DFT results

1. β-MoSi2 (P6_222), interstitial arsenic: r2SCAN with HSE06 band edges (remark: a further charge may be stable; a lower state may be missing; this method missed its lab check) highest stable defect charge state 0.00 e, lower end of the stable charge-state range -1 e
2. h-BN, bromine at the nitrogen position: HSE highest stable defect charge state 2 e, lower end of the stable charge-state range -2 e
3. HfZrO4 (Cmmm), Y on Zr's site: DD-RSH-CAM (remark: a lower state may be missing; the carriers may be the host's own; a charge may not be stable; a further charge may be stable; this method missed its lab check) highest stable defect charge state 1 e
4. FeSi-type RuSi (P213), interstitial Cu: DD-RSH-CAM (remark: a lower state may be missing; a further charge may be stable; this method missed its lab check) highest stable defect charge state 1 e, lower end of the stable charge-state range 0.00 e